Mg2ZnO3(130) surface (space group Immm, No. 71) by the study of adsorption in HSE06+D4 (starting from r2SCAN's structures) -> E_ads of H2O (HSE06+D4) -0.63 eV
LaBi3O4Br4(001) surface (space group C2/m, No. 12), slab: large by the study of adsorption in HSE06+D4 (starting from r2SCAN+rVV10's structures) -> E_ads of H2O (HSE06+D4) -0.53 eV
LaMoO4(010) surface (space group C2/c, No. 15) by the study of adsorption in HSE06+D4 (starting from r2SCAN's structures) -> E_ads of H2O (HSE06+D4) -0.99 eV
AgMg2InS4 (space group Pmn21), (110) surface, slab: large by the study of adsorption in HSE06+D4 (starting from r2SCAN's structures) -> E_ads of H2O (HSE06+D4) -1.33 eV
Ba2V2O7 (space group P-1), (010) surface by the study of adsorption in HSE06+D4 (starting from r2SCAN's structures) -> E_ads of H2O (HSE06+D4) -0.92 eV, E_ads of NH3 (HSE06+D4) -0.80 eV, HSE06+D4 adsorption energy difference (H2O minus NH3) -0.11 eV
scheelite-type barium tungsten oxide(001) surface (space group I41/a, No. 88) by the study of adsorption in HSE06+D4 (starting from r2SCAN's structures) -> E_ads of H2O (HSE06+D4) -0.75 eV
AgHg2BSe4(110) surface (space group I-4, No. 82), slab: large by the study of adsorption in HSE06+D4 (starting from r2SCAN+rVV10's structures) -> E_ads of H2O (HSE06+D4) -0.60 eV
LiLaW2O8 (lithium lanthanum double tungstate) (space group P-1, No. 2), (100) facet by the study of adsorption in HSE06+D4 (starting from r2SCAN's structures) -> E_ads of H2O (HSE06+D4) -1.00 eV, E_ads of NH3 (HSE06+D4) -0.96 eV, HSE06+D4 adsorption energy difference (H2O minus NH3) -0.04 eV